Within rev-vdW-DF2//r²SCAN+rVV10, the reaction Hf* + F* + Hhfac(g) → Hf(hfac)* + HF(g) at a top Hf atom (originally bonded to 6 F; already out on the surface, 6.3 Å from its lattice site) on fluorinated monoclinic HfO2(-111), with 18.3 F per nm² (in a rebuilt form of the surface, 1.31 nm² cell) (remark: not checked against measurements; the surface has many rebuilt forms, and lower ones may exist; the surface is metastable, as it has a lower form) is found to have a reaction energy for uptake of the ligand of -0.07 eV. The reaction Zr* + N2H4(g) → Zr(N2H4)* at a top Zr atom (originally bonded to 6 F) on β-ZrF4(100) surface (1.54 nm² surface cell) was studied in HSE06-D3(BJ)//r²SCAN+rVV10 (remark: not checked against measurements; a state may be metastable), where its reaction energy for uptake of the ligand equals -1.77 eV. The reaction Pd(acac)* + Cl* + Hacac(g) → Pd(acac)2* + HCl(g) at a top Pd atom (originally bonded to 4 Cl) on (110) facet of α-PdCl2 (1.55 nm² surface cell) was studied in RPBE//r²SCAN+rVV10 (remark: not checked against measurements; a state may be metastable), where its reaction energy for uptake of the ligand equals 1.01 eV. The reaction Al(HCOO)2* + F* + HCOOH(g) → Al(HCOO)3* + HF(g) at a top Al atom (originally bonded to 6 F) on 6-fold site of α-AlF3(01-12) (1.92 nm² surface cell) was studied in rev-vdW-DF2//r²SCAN+rVV10 (remark: not checked against measurements; a state may be metastable), where its reaction energy for uptake of the ligand equals 0.29 eV. Within ωB97M-V//r²SCAN+rVV10, the reaction Mg* + CNCH3(g) → Mg(CNCH3)* at a top Mg atom (originally bonded to 5 Cl) on MgCl2(10-14) slab (1.56 nm² surface cell) (remark: not checked against measurements) is found to have a reaction energy for uptake of the ligand of -0.84 eV. The reaction Cu(py)* + pyridine(g) → Cu(py)2* (py = pyridine) at a top Cu atom (originally bonded to 3 I) on CuI(110) slab (1.52 nm² surface cell) was studied in rev-vdW-DF2//r²SCAN+rVV10 (remark: not checked against measurements; a state may be metastable; crowded by its periodic images; includes a rearrangement of the surface), where its reaction energy for uptake of the ligand equals -0.59 eV. Within r²SCAN+rVV10, the reaction Cu(CH3CN)* + CH3CN(g) → Cu(CH3CN)2* at a top Cu atom (originally bonded to 3 Cl) on CuCl(110) slab (1.60 nm² surface cell) (remark: not checked against measurements; the whole slab distorted, so it may not be the real surface) is found to have a reaction energy for uptake of the ligand of -1.00 eV. Within HSE06-D3(BJ)//r²SCAN+rVV10, the reaction Co* + F* + Al(CH3)3(g) → Co(CH3)* + AlF(CH3)2(g) at a top Co atom (originally bonded to 5 F) on CoF2(110) (1.25 nm² cell) (remark: not checked against measurements) is found to have a reaction energy for uptake of the ligand of 0.23 eV.